PW91 run on HfOS in P213, (001)-oriented surface, film thickness 11.3 Å finished: electron affinity χ = 3.0 eV
PBEsol run on FeNiB in Fmmm, (110)-oriented surface, film thickness 5.3 Å finished: average nearest-neighbor distance = 2.042 angstrom, film thickness measured between the outermost atomic centers = 4.652 angstrom, minimum distance between any two atoms = 1.973 angstrom
HSE06 run on YAl2N3 in Cmc21, (110)-oriented surface, film thickness 15.0 Å finished: electron affinity χ = 1.4 eV
SevenNet-l3i5 (machine-learned potential) run on Pd2GeSi in Pmn21 finished: enthalpy of formation = -0.5 eV per atom
HSE06@PBE run on LiAgCl2 in P3m1 finished: calculated largest eigenvalue gap in the neighborhood of the Fermi level = 3.881 eV, calculated energy of the lowest unoccupied state relative to the highest occupied state = 3.881 eV
PBEsol run on SiGe7 in Cmm2, P_{Ge} center (site 4 of 4), doped at 1 in 28, biaxially strained by -1% in the (110) plane finished: cell parameter a = 7.913 angstrom, b-axis length = 8.041 angstrom, length of lattice vector c = 5.595 angstrom, avg. dopant–NN distance (4 neighbors) = 2.396 angstrom, relative change in volume per atom = 0.127 %
WC run on PdSeS in Pca21, (100)-oriented surface, film thickness 5.8 Å finished: ionization energy = 5.5 eV
revPBE run on CoNiCu in Imm2 finished: density of states within about 0.2 eV of the Fermi energy = 1.135 states/eV per atom, average Fermi velocity = 2.418 10⁵ m/s, DOS spin polarization near E_F = -72.96 %, largest atomic spin magnetic moment = 1.733 Bohr magnetons
r2SCAN run on Hf3Nb5N8 in Pmm2, neutral V_{Nb} center (site 3 of 4), 32-atom supercell finished: density of states within about 0.4 eV of the Fermi energy = 0.275 states/eV per atom
PBEsol run on Mg4ZnO5 in Immm, (010)-oriented surface, film thickness 4.2 Å finished: average nearest-neighbor distance = 2.104 angstrom, film thickness measured between the outermost atomic centers = 2.296 angstrom, minimum distance between any two atoms = 2.099 angstrom
PBE run on GeSiO4 in Cmmm, Al substituting for Si, 1 in 8 finished: substitution energy = 0.6 eV
LDA run on B1 ZrN, (001)-oriented surface, film thickness 4.6 Å (remark: doubtful: it includes the strain energy of another functional's geometry) finished: surface energy γ = 1.8 J m⁻²